HSE06 hybrid DFT run on Si (elemental silicon) (P2221), neutral point defect H_i, 72 atoms per supercell, pure elements as reference finished: defect formation enthalpy ΔH_f = 1.56 eV
DFT (PBEsol) run on ordered Mg0.625Cd0.375S (P-4), neutral point defect Mg_i, 32 atoms per supercell, pure elements as reference finished: defect formation enthalpy ΔH_f = 1.79 eV
MACE-MPA-0 (machine-learned potential) run on LaTi2Zn9 (C2/m), neutral point defect Va_Ti, 36 atoms per supercell, pure elements as reference finished: defect formation enthalpy ΔH_f = 1.83 eV
MS0 run on W3VS7Te (P3m1), neutral point defect Va_S (site 4 of 7), 36 atoms per supercell, pure elements as reference (remark: doubtful: it includes the strain energy of another functional's geometry) finished: defect formation enthalpy ΔH_f = 3.22 eV
HSE06+D3(BJ) run on VPt2S4Te2 (P-1), neutral point defect Va_Pt, 36 atoms per supercell, pure elements as reference (remark: doubtful: it includes the strain energy of another functional's geometry) finished: defect formation enthalpy ΔH_f = 4.63 eV
DFT-LDA run on Ga5Al3Sb8 (Amm2), neutral Ga-on-Sb antisite (site 3 of 5), 32-atom cell, from the pure elements finished: defect formation enthalpy ΔH_f = 1.63 eV
DFT-LDA run on HgZn2STe2 (P3m1), neutral point defect S_Te (next to 3 Hg and 1 Zn), 24 atoms per supercell, pure elements as reference finished: defect formation enthalpy ΔH_f = -0.71 eV
SevenNet-l3i5 (machine-learned potential) run on Au5Cu7 (C2/m), neutral Cu vacancy (site 4 of 4), 36-atom cell, Au-rich finished: defect formation enthalpy ΔH_f = 0.65 eV
SCAN+rVV10 run on NbBSe (R-3m), neutral point defect Va_Se, 24 atoms per supercell, pure elements as reference (remark: doubtful: it includes the strain energy of another functional's geometry) finished: defect formation enthalpy ΔH_f = 2.45 eV
GAM run on In2Ga4As5Sb (Pm), neutral point defect Va_In (next to 4 As), 24 atoms per supercell, pure elements as reference (remark: doubtful) finished: defect formation enthalpy ΔH_f = 2.45 eV
SCAN run on MnPdP (P31m), neutral P-on-Mn antisite, 27-atom cell, from the pure elements (remark: doubtful: it includes the strain energy of another functional's geometry) finished: defect formation enthalpy ΔH_f = 2.58 eV
DFT (PBEsol) run on YSc4 (C2/m), neutral Sc-on-Y antisite, 30-atom cell, Y-rich finished: defect formation enthalpy ΔH_f = -0.11 eV
rev-vdW-DF2 run on LaRhPdGa2 (P4/nmm), neutral point defect Va_Rh, 30 atoms per supercell, pure elements as reference (remark: doubtful: it includes the strain energy of another functional's geometry) finished: defect formation enthalpy ΔH_f = 1.57 eV
DFT-LDA run on MgLa2Y (C2/m), neutral point defect Mg_Y, 32 atoms per supercell, pure elements as reference (remark: doubtful: it includes the strain energy of another functional's geometry) finished: defect formation enthalpy ΔH_f = 0.15 eV
DFT-LDA run on Ti3B2 (P4/mbm), neutral C interstitial, 30-atom cell, B-rich (remark: doubtful: it includes the strain energy of another functional's geometry) finished: defect formation enthalpy ΔH_f = -0.58 eV
r2SCAN meta-GGA run on ZrTi2N3 (P-3m1), neutral Ti vacancy (site 3 of 3), 48-atom cell, from the pure elements finished: defect formation enthalpy ΔH_f = 3.52 eV
rev-vdW-DF2 run on ScPt6Al (P4/mmm), neutral point defect B_i, 32 atoms per supercell, pure elements as reference (remark: doubtful: it includes the strain energy of another functional's geometry) finished: defect formation enthalpy ΔH_f = 0.09 eV
HSE06 hybrid DFT run on ZrCd3 (Pm-3m), neutral point defect Cd_Zr, Cd-rich environment, 32 atoms per supercell (remark: doubtful: it includes the strain energy of another functional's geometry) finished: defect formation enthalpy ΔH_f = 0.27 eV
MS-PBEl run on ordered In0.5Al0.5P (Aem2), neutral point defect Va_P (next to 2 Al and 2 In), 32 atoms per supercell, pure elements as reference (remark: doubtful: it includes the strain energy of another functional's geometry) finished: defect formation enthalpy ΔH_f = 3.35 eV
optPBE-vdW run on Ga8PAs4Sb3 (Cm), neutral point defect Va_Sb (site 3 of 3), 32 atoms per supercell, pure elements as reference (remark: doubtful: it includes the strain energy of another functional's geometry) finished: defect formation enthalpy ΔH_f = 1.78 eV
rev-vdW-DF2 run on In4GaAl3N8 (Cm), neutral point defect Va_Al (site 2 of 3), 32 atoms per supercell, pure elements as reference (remark: doubtful: it includes the strain energy of another functional's geometry) finished: defect formation enthalpy ΔH_f = 8.92 eV
r2SCAN meta-GGA run on ordered Mg0.875Zn0.125 (P-6m2), neutral point defect Mg_Zn, Zn-rich environment, 48 atoms per supercell finished: defect formation enthalpy ΔH_f = 0.03 eV
HSE06 hybrid DFT run on TaVMo8Si6 (C2), neutral Si vacancy (next to 8 Mo and 2 Si), 32-atom cell, from the pure elements (remark: doubtful: it includes the strain energy of another functional's geometry) finished: defect formation enthalpy ΔH_f = 2.52 eV
PET-OMat-S (machine-learned potential) run on SnGe2Si5 (Pmm2), neutral Ge vacancy (site 1 of 2), 32-atom cell, from the pure elements finished: defect formation enthalpy ΔH_f = 1.74 eV